Simulation summary

With HSE06, we obtain for substitutional C on an O site with added F near the amorphous Al2O3/amorphous InGaZnO4 interface (2.8 Å into the amorphous InGaZnO4 from interface 1) (remark: one site in one model) a net spin moment (charge state +4) of 1 μB and a largest Hirshfeld spin of one atom, on C (charge state +4) of 0.33 μB.
Calculations on the gas-phase reaction Si(CH3)2(N(CH3)2)2 + Si(O)(OSiH3)3 → Si(CH3)2(N(CH3)2)(N(CH2)(CH3)) + Si(OH)(OSiH3)3 (second reactant: a molecular model of a non-bridging oxygen, which is an Si-O radical; surface modeled: silica) with PBE0-D3(BJ)//ωB97X-D3(BJ) (remark: not checked against measurements) yield a reaction enthalpy at 298 K of -128.3 kJ/mol.
With r²SCAN ΔSCF on r²SCAN+rVV10 geometries, we obtain for a C atom (bonded to 3 C and Ru; C-C 1.41 to 1.50 Å, C-Ru 2.20 Å; one of 2 alike) of intact adsorbed (2,4-dimethylpentadienyl)(ethylcyclopentadienyl)ruthenium on pristine molybdenum (110) substrate (coverage 0.89 per nm²) (remark: its lab check passed, but had no case like this; partly dissociated, with a bond stretched by over 18%) a core-level C 1s binding energy (from the Fermi level, calibrated to one measured line) of 284.84 eV.
Calculations on Pt2B in P6_3/mmc (r2SCAN structure) with PBEsol (remark: the lattice has imaginary phonons at 295 K in one or more functionals) yield a ballistic conductance per area (across the (0001) plane) of 0.739 ×10¹⁵ S/m², a ballistic conductance per area (across the (10-10) plane) of 0.892 ×10¹⁵ S/m², a ballistic conductance per area (across the (11-20) plane) of 0.929 ×10¹⁵ S/m² and a ballistic conductance per area (across the (10-11) plane) of 0.894 ×10¹⁵ S/m².
Calculations on gaseous RuH2(CO)2⁺ (doublet, rearranged, cation of: dicarbonyldihydridoruthenium) with ωB97X-D3(BJ) yield a shortest Ru-H distance of 1.631 Å and a shortest Ru-C distance of 2.006 Å.
Calculations on Hf0.5Zr0.5O2 in the tetragonal P42/nmc structure with Nb replacing 6.25% of the cations and N replacing 3.12% of the anions (stress-free, one quasi-random Hf15Zr15Nb2O62N2 cell) with HSE06 (remark: not checked against measurements) yield a mean optical permittivity of 4.73.
Calculations on antipolar orthorhombic (Pbca) ZrO2 (clamped to the polar phase's (001) plane at -2% biaxial strain, in its own lowest orientation) with r²SCAN+rVV10 yield a volume per cation site of 33.72 Å³ and a mean in-plane stress (positive if tensile) of 0.6 GPa.
Calculations on vacancy-mediated migration of germanium in nickel monoaluminide in Pm-3m (on Ni's site, paired with a vacancy of Ni) with RPBE on r²SCAN geometries (remark: not checked against measurements; an upper bound; activation energies built on it missed their lab check) yield a migration barrier (in all three dimensions) of 2.42 eV and a top of the highest hop in which the guest moves (above the lowest guest-vacancy pair) of 1.70 eV.